Q: What does r2SCAN give for an O atom (bonded to 1 In, 1 Ga and 1 Zn at 1.82 to 2.19 Å) in a-InGaZnO₄ at a low density of 4.75 g/cm³ (sample 1, generated by quenching, no defect introduced) (remark: such values missed their lab check; a learned potential made the glass)?
A: The ¹⁷O quadrupolar coupling constant C_Q is 5.23 MHz and the quadrupolar asymmetry parameter ηQ is 0.26.

Task: estimate the r2SCAN result for an O atom (bonded to 2 In and 1 Ga; 3.90 Å from the defect) at interstitial H (charge -1; as a hydroxyl; nearest metals In at 2.6 Å, In at 2.8 Å, Ga at 2.9 Å, Ga at 3.0 Å and Ga at 3.4 Å) in amorphous ternary oxide containing indium and gallium in a mole ratio of 1 to 2 (remark: such values missed their lab check; a learned potential made the glass; metals trap two of the electrons, and in HSE06 such forms are almost never as stable as charge +1).
Answer: ¹⁷O quadrupolar coupling constant C_Q 5.66 MHz and quadrupolar asymmetry parameter ηQ 0.35

Task: estimate the r2SCAN result for an O atom (bonded to 4 Zn; 3.58 Å from the defect) at interstitial H (charge -1; as a hydroxyl; nearest metals Zn at 2.5 Å, In at 2.5 Å, Zn at 2.6 Å, Zn at 2.6 Å and In at 2.7 Å) in amorphous mixed oxide of indium, gallium and zinc in the atomic proportions 1:1:4 (remark: such values missed their lab check; a learned potential made the glass; it may ionize in a larger cell; metals trap two of the electrons, and in HSE06 such forms are almost never as stable as charge +1; includes a lasting rearrangement of the glass).
Answer: ¹⁷O quadrupolar coupling constant C_Q 2.51 MHz and quadrupolar asymmetry parameter ηQ 0.87

Task: estimate the HSE06 on r2SCAN geometries result for an O atom (bonded to 3 Zn; 2.93 Å from the defect) at an O vacancy holding one H (charge +1; as H on metal; the missing O was bonded to 1 Ga and 3 Zn; nearest metals Zn at 1.7 Å, Zn at 1.8 Å, Zn at 2.6 Å, Ga at 3.2 Å and Ga at 3.2 Å) in amorphous ternary oxide containing gallium and zinc in a mole ratio of 1 to 1 (remark: such values missed their lab check; a learned potential made the glass; includes a lasting rearrangement of the glass).
Answer: ¹⁷O quadrupolar coupling constant C_Q 4.74 MHz

Q: What does r2SCAN with semicore states give for an O atom (bonded to 4 In at 2.09 to 2.25 Å) in amorphous ternary oxide containing indium and gallium in a mole ratio of 3 to 1 (sample 2, generated by quenching, no defect introduced) (remark: such values missed their lab check; a learned potential made the glass)?
A: The ¹⁷O quadrupolar coupling constant C_Q is -2.59 MHz.

Q: What does r2SCAN give for an O atom (bonded to 2 In and 2 Zn; 3.70 Å from the defect) at interstitial H (charge -1; as a hydroxyl; nearest metals Ga at 2.5 Å, Ga at 2.6 Å, Zn at 2.7 Å, Zn at 2.7 Å and Zn at 3.0 Å) in amorphous mixed oxide of indium, gallium and zinc in the atomic proportions 2:1:2 (remark: such values missed their lab check; a learned potential made the glass; it may ionize in a larger cell; metals trap two of the electrons, and in HSE06 such forms are almost never as stable as charge +1; includes a lasting rearrangement of the glass)?
A: The ¹⁷O quadrupolar coupling constant C_Q is -1.79 MHz and the quadrupolar asymmetry parameter ηQ is 0.65.

Q: What does LAK on r2SCAN geometries give for an O atom (bonded to 3 Ga; 3.91 Å from the defect) at interstitial H (charge +1; as a hydroxyl; nearest metals Ga at 2.4 Å, Zn at 2.4 Å, Ga at 2.6 Å, Ga at 3.1 Å and Ga at 3.2 Å) in amorphous ternary oxide containing gallium and zinc in a mole ratio of 5 to 1 (remark: such values missed their lab check; a learned potential made the glass)?
A: The ¹⁷O quadrupolar coupling constant C_Q is 5.53 MHz.

Q: What does r2SCAN give for an O atom (bonded to 1 Ga and 3 Zn at 1.88 to 2.05 Å) in amorphous ternary oxide containing gallium and zinc in a mole ratio of 1 to 2 (sample 2, generated by quenching, no defect introduced) (remark: such values missed their lab check; a learned potential made the glass; the sign means little, as η is near 1)?
A: The ¹⁷O quadrupolar coupling constant C_Q is 2.26 MHz and the quadrupolar asymmetry parameter ηQ is 0.97.

Task: estimate the r2SCAN result for an O atom (of a hydroxyl; neighbours In at 2.15 Å (which has 6 O), In at 2.17 Å (6 O), Zn at 2.25 Å (5 O); H at 0.970 Å; 0.97 Å from the defect) at interstitial H (charge -1; as a hydroxyl; nearest metals In at 2.6 Å, In at 2.6 Å, Ga at 2.7 Å, Zn at 2.8 Å and In at 3.1 Å) in amorphous mixed oxide of indium, gallium and zinc in the atomic proportions 3:1:2 (remark: such values missed their lab check; a learned potential made the glass; it may ionize in a larger cell; metals trap two of the electrons, and in HSE06 such forms are almost never as stable as charge +1).
Answer: ¹⁷O quadrupolar coupling constant C_Q -5.37 MHz and quadrupolar asymmetry parameter ηQ 0.74

Task: estimate the r2SCAN result for an O atom (bonded to 3 In at 2.08 to 2.14 Å) in amorphous mixed oxide of indium, gallium and zinc in the atomic proportions 2:3:1 (sample 1, generated by quenching, no defect introduced) (remark: such values missed their lab check; a learned potential made the glass).
Answer: ¹⁷O quadrupolar coupling constant C_Q 3.23 MHz and quadrupolar asymmetry parameter ηQ 0.56

Q: What does r2SCAN give for an O atom (bonded to 2 In and 1 Ga; 3.97 Å from the defect) at interstitial H (charge +1; as a hydroxyl; nearest metals In at 2.5 Å, Ga at 2.7 Å, In at 2.7 Å, In at 2.8 Å and In at 3.1 Å) in amorphous In-Ga-Zn oxide (In:Ga:Zn = 2:1:1) (remark: such values missed their lab check; a learned potential made the glass)?
A: The ¹⁷O quadrupolar coupling constant C_Q is 5.10 MHz and the quadrupolar asymmetry parameter ηQ is 0.19.

Q: What does r2SCAN give for an O atom (bonded to 2 In and 1 Zn; 3.41 Å from the defect) at interstitial H (charge +1; as a hydroxyl; nearest metals Ga at 2.5 Å, Zn at 2.6 Å, In at 2.7 Å, In at 2.9 Å and In at 3.1 Å) in amorphous mixed oxide of indium, gallium and zinc in the atomic proportions 3:1:1 (remark: such values missed their lab check; a learned potential made the glass)?
A: The ¹⁷O quadrupolar coupling constant C_Q is 4.58 MHz and the quadrupolar asymmetry parameter ηQ is 0.71.

Task: estimate the HSE06 on r2SCAN geometries result for an O atom (bonded to 2 In and 2 Zn; to 2 In and 1 Zn without the defect; 3.27 Å from the defect) at an O vacancy (charge +2; the missing O was bonded to 1 In, 1 Ga and 2 Zn; nearest metals Zn at 2.4 Å, In at 2.4 Å, Zn at 2.6 Å, Ga at 2.8 Å and Ga at 3.6 Å) in amorphous mixed oxide of indium, gallium and zinc in the atomic proportions 1:1:2 (remark: such values missed their lab check; a learned potential made the glass; includes a lasting rearrangement of the glass).
Answer: ¹⁷O quadrupolar coupling constant C_Q 3.84 MHz

Task: estimate the HSE06 on r2SCAN geometries result for an O atom (bonded to 1 In, 2 Ga and 1 Zn; 3.19 Å from the defect) at an O vacancy holding one H (charge +1; as H on metal; the missing O was bonded to 1 Ga and 3 Zn; nearest metals Zn at 1.7 Å, Zn at 1.9 Å, Zn at 2.1 Å, Ga at 2.7 Å and In at 3.5 Å) in amorphous In-Ga-Zn oxide (In:Ga:Zn = 1:2:1) (remark: such values missed their lab check; a learned potential made the glass).
Answer: ¹⁷O quadrupolar coupling constant C_Q 1.45 MHz

Q: What does r2SCAN with semicore states give for an O atom (bonded to 1 Ga and 2 Zn at 1.82 to 1.97 Å) in amorphous In-Ga-Zn oxide (In:Ga:Zn = 1:3:2) (defect-free, quenched sample 7) (remark: such values missed their lab check; a learned potential made the glass)?
A: The ¹⁷O quadrupolar coupling constant C_Q is 4.67 MHz.

Task: estimate the r2SCAN result for an O atom (bonded to 3 In; 3.10 Å from the defect) at interstitial H (charge +1; as a hydroxyl; nearest metals Ga at 2.3 Å, Ga at 2.4 Å, Ga at 2.6 Å, Zn at 2.7 Å and In at 2.7 Å) in amorphous mixed oxide of indium, gallium and zinc in the atomic proportions 2:2:1 (remark: such values missed their lab check; a learned potential made the glass).
Answer: ¹⁷O quadrupolar coupling constant C_Q 5.01 MHz and quadrupolar asymmetry parameter ηQ 0.51

Q: What does HSE06 on r2SCAN geometries give for an O atom (bonded to 2 In and 1 Zn; 1.69 Å from the defect) at interstitial H (charge +1; as a hydroxyl; nearest metals Zn at 2.4 Å, In at 2.5 Å, Zn at 2.6 Å, In at 2.7 Å and Ga at 3.0 Å) in amorphous mixed oxide of indium, gallium and zinc in the atomic proportions 4:2:3 (remark: such values missed their lab check; a learned potential made the glass; the sign means little, as η is near 1)?
A: The ¹⁷O quadrupolar coupling constant C_Q is -3.18 MHz.

Q: What does r2SCAN with semicore states give for an O atom (bonded to 3 In at 2.01 to 2.12 Å) in amorphous In-Zn oxide (In:Zn = 1:1) (defect-free, quenched sample 4) (remark: such values missed their lab check; a learned potential made the glass)?
A: The ¹⁷O quadrupolar coupling constant C_Q is 4.67 MHz.

Q: What does r2SCAN give for an O atom (bonded to 3 In at 2.10 to 2.19 Å) in amorphous In2O3 (defect-free, quenched sample 2) (remark: such values missed their lab check; a learned potential made the glass)?
A: The ¹⁷O quadrupolar coupling constant C_Q is 4.02 MHz and the quadrupolar asymmetry parameter ηQ is 0.62.

Q: What does HSE06 on r2SCAN geometries give for an O atom (bonded to 3 Ga; 2.80 Å from the defect) at an O vacancy holding two H (charge +2; as one H on metal and a hydroxyl; the missing O was bonded to 3 Ga; nearest metals Ga at 1.8 Å, Ga at 1.9 Å, Ga at 2.4 Å, Ga at 3.1 Å and Ga at 3.5 Å) in amorphous Ga2O3 (remark: such values missed their lab check; a learned potential made the glass)?
A: The ¹⁷O quadrupolar coupling constant C_Q is 5.13 MHz.

Task: estimate the r2SCAN result for an O atom (bonded to 1 In and 4 Zn at 1.98 to 2.45 Å) in amorphous ternary oxide containing indium and zinc in a mole ratio of 1 to 3 (sample 2, generated by quenching, no defect introduced) (remark: such values missed their lab check; a learned potential made the glass).
Answer: ¹⁷O quadrupolar coupling constant C_Q 3.36 MHz and quadrupolar asymmetry parameter ηQ 0.67

Q: What does HSE06 on r2SCAN geometries give for an O atom (bonded to 3 In; 2.63 Å from the defect) at an O vacancy (charge 0; the missing O was bonded to 3 In and 1 Ga; nearest metals Ga at 1.5 Å, In at 1.8 Å, In at 2.3 Å, In at 2.8 Å and In at 3.8 Å) in amorphous mixed oxide of indium, gallium and zinc in the atomic proportions 4:1:1 (remark: such values missed their lab check; a learned potential made the glass; the sign means little, as η is near 1)?
A: The ¹⁷O quadrupolar coupling constant C_Q is 5.40 MHz.

Q: What does r2SCAN give for an O atom (bonded to 2 In and 1 Ga; 3.47 Å from the defect) at an O vacancy (charge +2; the missing O was bonded to 2 In and 2 Zn; nearest metals In at 2.4 Å, Zn at 2.5 Å, Zn at 2.5 Å, In at 2.7 Å and Zn at 3.0 Å) in amorphous mixed oxide of indium, gallium and zinc in the atomic proportions 5:1:3 (remark: such values missed their lab check; a learned potential made the glass)?
A: The ¹⁷O quadrupolar coupling constant C_Q is 5.52 MHz and the quadrupolar asymmetry parameter ηQ is 0.45.

Q: What does HSE06 on r2SCAN geometries give for an O atom (bonded to 3 Ga; to 2 Ga without the defect; 3.22 Å from the defect) at interstitial H (charge -1; as H on metal; nearest metals Ga at 1.7 Å, Ga at 1.8 Å, Ga at 3.2 Å, Ga at 3.3 Å and Ga at 3.6 Å) in amorphous ternary oxide containing gallium and zinc in a mole ratio of 2 to 1 (remark: such values missed their lab check; a learned potential made the glass; usually not the lowest form at this charge; includes a lasting rearrangement of the glass)?
A: The ¹⁷O quadrupolar coupling constant C_Q is 5.64 MHz.